Simulation summary

[DFT (PBEsol)] (2×1) reconstruction of clean Si(001), band of the bend of SiH bonded to three Si (2 modes per cell) at the reacting site after the step Si2H6(g) → Si2H5* + H* (at neighbouring atoms of two dimers in one row (bare Si and bare Ge)), computational cell 2.4 nm² in area (remark: the product may have lower forms): harmonic band position averaged over modes with intensities as weights = 587 cm^-1
[DFT (PBEsol)] clean Si0.25Ge0.75(001)-2×1, band of the Ge-H stretch of GeH3 bonded to Si (one mode per cell) at the reacting site after the step GeH4(g) → GeH3* + H* (at the two atoms of one dimer (bare Si and bare Si)), 2.5 nm² cell (remark: the product may have lower forms): harmonic normal-mode frequency = 2080 cm^-1
[RPBE at r2SCAN's lattice] 4H-silicon carbide in P6_3mc, S_C-O_i, 4H polytype, charge 0, Cs symmetry, local vibrational mode: the highest of 2 (remark: the structure may be metastable in r2SCAN; may lie within the host's longitudinal optical band): mode frequency (harmonic) = 977 cm^-1
[r2SCAN meta-GGA] β-silicon nitride, B_Si-C_N, charge +1, C1 symmetry, local vibrational mode: the highest of 3 (remark: may lie within the host's longitudinal optical band): mode frequency (harmonic) = 1160 cm^-1, harmonic vibrational frequency with the defect's ¹¹B replaced by ¹⁰B = 1188 cm^-1, harmonic vibrational frequency with one ¹⁴N atom 1.48 Å from the defect's B replaced by ¹⁵N = 1153 cm^-1
[PBEsol at r2SCAN's lattice] monoclinic HfO2 in P21/c, Si on Hf's site next to interstitial Cu, charge +1, C1 symmetry, local vibrational mode: the only one, mainly a stretch of O-Si (remark: its lab check passed, but had no case like this; the structure may be metastable in r2SCAN; may lie within the host's longitudinal optical band): mode frequency (harmonic) = 817 cm^-1
[HSE06 at r2SCAN's lattice] c-indium oxide, N_O-V_In, charge +2, C1 symmetry, local vibrational mode: the 2nd highest of 3 found about its light atoms, an asymmetric O-N-O stretch (remark: its lab check passed, but had no case like this; the defect has a further local mode, which wasn't calculated): mode frequency (harmonic) = 1310 cm^-1
[ωB97X-D3(BJ)] gaseous NHCl2⁻, doublet, in loosely held pieces, anion of: dichloroamine: ω_harm (mode 1 of 6, numbered by increasing wavenumber) = 82 cm^-1, ω_harm (mode 2 of 6, numbered by increasing wavenumber) = 225 cm^-1, ω_harm (mode 3 of 6, numbered by increasing wavenumber) = 556 cm^-1, ω_harm (mode 4 of 6, numbered by increasing wavenumber) = 767 cm^-1, ω_harm (mode 5 of 6, numbered by increasing wavenumber) = 1408 cm^-1, ω_harm (mode 6 of 6, numbered by increasing wavenumber) = 2976 cm^-1
[r2SCAN+rVV10] Q³ α-cristobalite SiO2(101) surface (4.9 SiOH nm⁻²), band of the O-H stretch of hydrogen-bonded OH bonded to Si (one mode per cell) at the reacting site after the step O-MoCl4* + H2O → O-MoCl3(OH)* + HCl (earlier: MoCl5 binds at O-H and loses Cl as HCl), computational cell 1.6 nm² in area (remark: such values missed their lab check in r2SCAN+rVV10; the product may have lower forms): harmonic normal-mode frequency = 3651 cm^-1, harmonic frequency with H replaced by D = 2660 cm^-1
[ωB97X-D3(BJ)] gaseous GeCl(OH), name: chloro(hydroxo)germanium: ω_harm (mode 1 of 6, numbered by increasing wavenumber) = 219 cm^-1, ω_harm (mode 2 of 6, numbered by increasing wavenumber) = 387 cm^-1, ω_harm (mode 3 of 6, numbered by increasing wavenumber) = 511 cm^-1, ω_harm (mode 4 of 6, numbered by increasing wavenumber) = 720 cm^-1, ω_harm (mode 5 of 6, numbered by increasing wavenumber) = 838 cm^-1, ω_harm (mode 6 of 6, numbered by increasing wavenumber) = 3859 cm^-1
[r2SCAN+rVV10] hydroxylated α-Al2O3(0001) slab bearing 15.3 bridging OH per square nanometer of surface, gain peak (mostly the O-H stretch of OH bonded to two Al) in the infrared difference spectrum (after less before, reacting groups only, field normal to the surface, 20 cm-1 line width) of the step O-H* + MoOCl4 → O-MoOCl3* + HCl, computational cell 1.4 nm² in area (remark: such values missed their lab check in r2SCAN+rVV10; the product may have lower forms): harmonic normal-mode frequency = 3833 cm^-1
[PBEsol at r2SCAN's lattice] AlN (aluminum nitride), C_i, charge +2, C3v symmetry, local vibrational mode: the only one, mainly a stretch of N-C: mode frequency (harmonic) = 1954 cm^-1
[r2SCAN+rVV10] H-terminated Si0.5Ge0.5(100)-(2×1) (one H per dimer atom), loss peak (mostly the Si-H stretch of SiH bonded to three Ge) in the infrared difference spectrum (after less before, reacting groups only, field normal to the surface, 20 cm-1 line width) of the step Si-H* + SiMe3(NMe2) → Si-SiMe3* + HNMe2, computational cell 1.2 nm² in area (remark: one random arrangement of the alloy; the product may have lower forms): harmonic normal-mode frequency = 2159 cm^-1
[HSE06 hybrid DFT] Ge (germanium), H_i, at the measured lattice, charge -1, C3v symmetry, local vibrational mode: the highest of 2, mainly a stretch of Ge-H (remark: the cell may be too small): harmonic vibrational frequency (64-site supercell, single k-point) = 1436 cm^-1
[rev-vdW-DF2] hydroxylated wurtzite ZnO(10-10) surface with 3.0 terminal OH, 3.0 bridging OH and 3.0 adsorbed H2O per nm², band of the rock of OH2 bonded to Zn (mixed with the wag of OH2 bonded to Zn; bend of OH bonded to three Zn; 4 modes per cell), computational cell 1.3 nm² in area (remark: such values missed their lab check in r2SCAN+rVV10): harmonic band position averaged over modes with intensities as weights = 1023 cm^-1
[ωB97X-D3(BJ)] gaseous AsOI2⁺, singlet, rearranged, cation of: diiodooxoarsenic: ω_harm (mode 1 of 6, numbered by increasing wavenumber) = 64 cm^-1, ω_harm (mode 2 of 6, numbered by increasing wavenumber) = 122 cm^-1, ω_harm (mode 3 of 6, numbered by increasing wavenumber) = 126 cm^-1, ω_harm (mode 4 of 6, numbered by increasing wavenumber) = 186 cm^-1, ω_harm (mode 5 of 6, numbered by increasing wavenumber) = 248 cm^-1, ω_harm (mode 6 of 6, numbered by increasing wavenumber) = 1148 cm^-1
[RPBE at r2SCAN's lattice] InGaZnO4 (IGZO) in P2/m, Si_Ga-Si_Ga, Ga and Zn ordered in rows, charge +2, Ci but nearly C2h symmetry, local vibrational mode: the highest of 8 (remark: its lab check passed, but had no case like this): mode frequency (harmonic) = 932 cm^-1
[RPBE at r2SCAN's lattice] C (carbon) in Fd-3m, Si_C-C_i, charge -2, Cs symmetry, local vibrational mode: the highest of 2, mainly a stretch of C-C: mode frequency (harmonic) = 1839 cm^-1
[RPBE at r2SCAN's lattice] GaN (gallium nitride), Si_N, charge 0, Cs but nearly C3v symmetry, local vibrational mode: the 3rd highest of 3, in a phonon gap (remark: its lab check passed, but had no case like this): mode frequency (harmonic) = 405 cm^-1
[rev-vdW-DF2] clean Si0.75Ge0.25(001)-2×1, band of the symmetric Si-H stretch of SiH2 bonded to Si (one mode per cell) at the reacting site after the step Si2H6(g) → Si2H5* + H* (at the two atoms of one dimer (bare Si and bare Si)), 2.4 nm² cell (remark: the product may have lower forms): harmonic normal-mode frequency = 2108 cm^-1